Computed values

| compound | symmetry | case | method | remark | result |
|---|---|---|---|---|---|
| AlNbPt2 | P4/mmm | - | r²SCAN | - | ΔHf -0.9 eV/atom |
| Be5Co | F-43m | - | RPA@r2SCAN | - | ΔHf -0.1 eV/atom |
| orthorhombic BaZnTe2O7 | Ama2 | ε_biax = -3% in the (001) plane, all other strains zero | DD-r2SCANH | - | calculated band-gap energy 4.8 eV |
| Ca3BrCl5 | Amm2 | - | LDA | doubtful | reciprocal of the direction-averaged inverse hole effective mass 3.121 mₑ |
| rhombohedral RbK2LaCl6 | R3 | uniaxial strain ε = +3% along [0001] | r²SCAN | - | strain energy 0.962 meV/atom; applied uniaxial stress (σ > 0 for tension) 0.291 GPa |
| cubic barium aluminum tantalate | Fm-3m | P = 8 GPa | r2SCAN+D3(BJ)-ATM | - | lowest zone-center optical phonon frequency (negative if imaginary) 151.6 cm^-1; ε∞ (isotropic average) 4.344; long-wavelength refractive index n∞ averaged over polarisation directions 2.084; birefringence (ne − no) 0.000 |
| orthorhombic ordered Sn0.5Si0.5O2 | Cmmm | ε_biax = -4.5% in the (001) plane, all other strains zero | GGA-PBEsol | - | calculated lowest direct bandgap 3.362 eV |
| tetragonal Y2ScGaN | P4/mmm | - | PET-MAD-S 1.6 (machine-learned potential) | - | ΔHf -1.2 eV/atom |